Computed values

organosilicate glass (SiCOH) with one methyl group to each Si (modelled as Si22C22O33H66), reaction Si-CH3 + NH3 → Si-NH2 + CH4 of one molecule with one Si-CH3 bond, at one 1.84 Å bond picked as typical, with the attacked Si bonded to 3 O and 1 C, and the leaving C to 3 H and 1 Si at angles of 109°, 111° and 113° to the bond; r2SCAN on r2SCAN+rVV10 geometries (remark: barely checked against measurements; the glass is a bond-switching model; other bonds change too; probably about 0.2 eV too low, to judge by coupled cluster on molecules; includes the molecule's move from another atom, where it may react more easily); reaction barrier measured from the molecule's most stable state beside the bond: 1.90 eV
the third transition state in the aqueous oxidation of the Ga-P bond of Ga(OH)2(H2O)-PH2 (a cluster model of GaP) by Br2, 3 further explicit waters, etchant at 1 mol/L, multistep oxidation; at this point: Ga-Br forms and P-Br breaks; B3LYP-D4/C-PCM (remark: the vibrations don't confirm a saddle); gallium–phosphorus separation along the bond to the leaving group: 2.418 angstrom; magnitude of the imaginary wavenumber: 23 cm⁻¹; Ga-Br distance (forming bond): 3.088 angstrom; angle θ between the incipient bond and the bond to the leaving group (LG): 60 degrees
La2Si2O7 in the amorphous state, reaction La-O + HF → La-F + H-O of one molecule with one La-O bond, attack at the La of one LaO7 unit, on a typical 2.45 Å bond whose leaving O is linked to 1 Si and 2 La at 97° and 145° to it; rev-vdW-DF2 on r2SCAN+rVV10 geometries (remark: the same calculation in r2SCAN+rVV10 missed its lab check on reaction energies; a learned potential made the glass; other bonds change too; the search is unsure in glasses with a metal; the molecule falls apart with no barrier); reaction energy ΔE referenced to the isolated molecule and the bare glass, negative if favorable: -0.59 eV
Ga3≡N• dangling bond near the Si3N4/polar GaN interfaces, 1.0 Å into the GaN from interface 2, the N face, (000-1), of GaN against Si3N4, total charge +1, reaction: N-H + H on an anion → bare N + H2; r2SCAN (remark: one path at one site in one model; the bonds that change differ from those named; the end was held apart, and is no minimum; a doubtful saddle; no saddle lies above both ends; more than one step, with one saddle converged; a lower spin state wasn't relaxed; not checked against measurements); reverse barrier: 0.00 eV